PBEsol run on SrCaCuH6 in #186 finished: density = 3.61 g/cm³, states at Fermi level = 0.31 per eV per atom
r2SCAN run on NaBeAlO3 in #9 finished: volume = 9.9 Å³/atom
a learned potential, which relaxed it where DFT didn't run on Mn2OF2 in I-42d finished: volume, as a learned potential alone relaxes it = 12.15 Å³ per atom, formation energy, as a learned potential alone relaxes it = -2.560 eV per atom, energy above rivals, as a learned potential alone relaxes it = 48 meV per atom
r2SCAN run on CaCuAs in #194 finished: calculated least direct gap = 0.91 eV
r2SCAN run on OsBe3B2 in #44 finished: volume = 7.8 Å³/atom
PBE run on cesium hexafluoroiodate(V) in #225 finished: volume = 32.3 Å³/atom
HSEsol run on K2Li2TiSe4 in #121 finished: magnetic moment = 0.00 μB/atom
HSEsol run on Y4OsBrCl3 in P-1 finished: magnetic moment = 0.00 μB/atom
PBE run on α-lithium amide finished: magnetic moment = 0.00 μB/atom
r2SCAN run on Tb3Ga2 in #140 finished: volume = 25.2 Å³/atom
r2SCAN+rVV10 run on Cs6Fe4O9 in #5 finished: magnetic moment = 0.00 μB/atom
r2SCAN run on Li3Nb4O8 in #10 finished: formation energy = -2.60 eV/atom
r2SCAN+rVV10 run on Gd2PI2 in #164 finished: magnetic moment = 0.00 μB/atom
r2SCAN+rVV10 run on BaAg2As4 in #139 finished: volume = 25.9 Å³/atom
r2SCAN+rVV10 run on cesium hexabromoniobate(V) in #216 finished: density = 3.97 g/cm³, energy above competing phases = 34 meV/atom, cohesive energy = 3.35 eV/atom
HSE06 run on LiSr2AlO4 in #36 finished: calculated least direct gap = 4.75 eV